{"formula": "ordered NaTa0.5Nb0.5O3", "sg": "R3", "xc": "GGA-PBE", "average volume per atom [A^3/atom]": 12.3}
{"formula": "HfSnS2Se2", "sg": "P3m1", "xc": "rev-vdW-DF2", "average electron effective mass [m_0]": 0.47}
{"formula": "Li4BaNaSi2", "sg": "Pmm2", "case": "superlattice with a 1 + 1 repeat", "xc": "PET-MAD-S 1.6 (machine-learned potential)", "elastic Debye temperature θD [K]": 334.0}
{"formula": "ScBiSe2Te", "case": "2D sheet, parallel bilayer, Te over a deeper Se site of the adjacent layer", "xc": "DFT-LDA", "remark": "doubtful: the gap is so narrow that the bands may be crossed or inverted", "calculated lowest direct bandgap [eV]": 0.251}